Compound, Space group, System, Theory, Remark, Result
tetragonal Ag1 Co1 Hf4, P4/mmm, "(110) face, 6.7 Å thin film", DFT (PBEsol), -, DOS within ~0.2 eV of EF 1.167 states/eV per atom; maximum local spin moment 0.000 μB
orthorhombic Mg2 Si1 Zn1, Amm2, "(010) face, 7.8 Å thin film", DFT (r2SCAN), -, DOS within ~0.2 eV of EF 0.419 states/eV per atom
monoclinic As2 N1 Ni2 Sr2, C2/m, "(010) face, 7.9 Å thin film", r2SCAN+rVV10, -, DOS within ~0.2 eV of EF 0.420 states/eV per atom
rhombohedral Co5 Ir2, R-3m, -, DFT (PBEsol), -, DOS within ~0.2 eV of EF 1.292 states/eV per atom; spin polarization around the Fermi energy -26.06 %; modulus of rigidity (Hill average) 140.8 GPa; VRH Young's modulus 357.2 GPa; second-order elastic constant C11 510.1 GPa; second-order elastic constant C12 178.9 GPa
Nb1 Rh1, -, "film with its surfaces parallel to the (001) planes, ~11 Å thick, outermost Nb replaced by Ta", DFT (r2SCAN), -, DOS within ~0.2 eV of EF 0.642 states/eV per atom
LaInO, P4/nmm, -, DFT (r2SCAN), doubtful, DOS within ~0.2 eV of EF 0.434 states/eV per atom
monoclinic Ge4 Hf4 Ni1, C2/m, "(110) face, 6.9 Å thin film", hybrid DFT (HSE06), -, DOS within ~0.2 eV of EF 0.529 states/eV per atom
orthorhombic Al1 Ni1 Rh1 Y2, Imm2, "(100) face, 4.1 Å thin film", DFT (r2SCAN), doubtful, DOS within ~0.2 eV of EF 0.717 states/eV per atom
cubic Al1 Ta1 Ti1 W1, F-43m, "(110) face, 6.7 Å thin film", DFT (r2SCAN), -, DOS within ~0.2 eV of EF 0.593 states/eV per atom
trigonal Li2 N2 U1, P-3m1, -, PBEsol+SOC, -, DOS within ~0.2 eV of EF 0.856 states/eV per atom; maximum local spin moment 1.114 μB; magnitude of the largest atomic orbital magnetic moment 1.330 μB
trigonal Bi2 N1 Ti6, P-3m1, "(0001) face, 14.4 Å thin film", DFT (r2SCAN), -, DOS within ~0.2 eV of EF 1.114 states/eV per atom
Ag4 Au1 Sn1, -, "film with its surfaces parallel to the (010) planes, thickness: approx. 9 Å, indexing: ordered cell, substitution: Sb for outermost Sn", DFT (PBEsol), doubtful, DOS within ~0.2 eV of EF 0.375 states/eV per atom
NbV3Te8, R-3m, "sheet, 2 layers", r2SCAN+rVV10, -, DOS within ~0.2 eV of EF 0.402 states/eV per atom; spin polarization around the Fermi energy 35.79 %; maximum local spin moment 1.770 μB
tetragonal chromium nitride, I4/m, "(101) face, 8.5 Å thin film", DFT (LDA), -, DOS within ~0.2 eV of EF 0.532 states/eV per atom; spin polarization around the Fermi energy 9.71 %; maximum local spin moment 2.429 μB
tetragonal Hf5 Te4, I4/m, "(101) face, 7.0 Å thin film", hybrid DFT (HSE06), -, DOS within ~0.2 eV of EF 0.551 states/eV per atom
trigonal Cr1 Mo1 N4 Ti2, P3m1, "(11-20) face, 5.6 Å thin film", DFT (PBEsol), "doubtful: the average over energy may be far from the value at the Fermi level itself, and can even change the other way", DOS within ~0.2 eV of EF 0.572 states/eV per atom
monoclinic Ge2 Pt3 Si2, C2/m, "(001) face, 10.0 Å thin film", DFT (PBEsol), -, DOS within ~0.2 eV of EF 0.401 states/eV per atom
Mg5 Y1, -, "film with its surfaces parallel to the (101) planes, ~13 Å thick ({301} of the parent tetragonal lattice), outermost Mg replaced by Ag", MGGAC, -, DOS within ~0.2 eV of EF 0.563 states/eV per atom
cubic C1 Sb2 Ti6, Fm-3m, "(111) face, 4.8 Å thin film", r2SCAN+D3(BJ)+SOC, -, DOS within ~0.2 eV of EF 1.126 states/eV per atom
orthorhombic Co2 Mo1 Si3 Ti3, Amm2, -, optPBE-vdW, -, DOS within ~0.2 eV of EF 0.587 states/eV per atom
V4Au2CN, P-3m1, -, r2SCAN-L, -, DOS within ~0.2 eV of EF 0.660 states/eV per atom
NbCo3Al2, P4/mmm, "(101) surface, 10.6 Å film", DFT (PBEsol), -, DOS within ~0.2 eV of EF 0.711 states/eV per atom
Ag2 Al1 Cu3, -, "film with its surfaces parallel to the (001) planes, approximately 13 Å thick, indexed in the unit cell of the ordered structure", hybrid DFT (HSE06), -, DOS within ~0.2 eV of EF 0.233 states/eV per atom
tetragonal Ag1 Cu2 Zn3, P4/mmm, "(110) face, 4.0 Å thin film", hybrid DFT (HSE06), doubtful, DOS within ~0.2 eV of EF 0.317 states/eV per atom
rhombohedral Al1 Ga8 Pd6, R-3, "(10-11) face, 11.7 Å thin film", DFT (r2SCAN), -, DOS within ~0.2 eV of EF 0.315 states/eV per atom
hexagonal Al1 In1 Sc4, P-6m2, "(11-20) face, 9.8 Å thin film", SOGGA, -, DOS within ~0.2 eV of EF 1.286 states/eV per atom
tetragonal Mg2 Rh2 Sr1, P4/mbm, "(100) face, 11.6 Å thin film", HISS, -, DOS within ~0.2 eV of EF 0.341 states/eV per atom
tetragonal Ni1 P2 Y1, I-4m2, -, r2SCAN+rVV10, -, DOS within ~0.2 eV of EF 0.308 states/eV per atom; average electron speed at the Fermi level 6.247 10⁵ m/s
hexagonal In3 Ti4, P6_3/m, "(10-10) face, 13.8 Å thin film", hybrid DFT (HSE06), -, DOS within ~0.2 eV of EF 0.616 states/eV per atom
Ir3 Mg2 Zn6, -, "film with its surfaces parallel to the (100) planes, thickness: approx. 9 Å, indexing: ordered cell, substitution: Cd for outermost Mg", hybrid DFT (HSE06), -, DOS within ~0.2 eV of EF 0.339 states/eV per atom
Au4 Mg1 Ti1, -, "film with its surfaces parallel to the (010) planes, approximately 9 Å in thickness, {001}-oriented with respect to the parent tetragonal axes", vdW-DF-cx, -, DOS within ~0.2 eV of EF 0.831 states/eV per atom
tetragonal Cu3 Pd1 Pt2, P4/mmm, -, DFT (LDA), -, DOS within ~0.2 eV of EF 0.965 states/eV per atom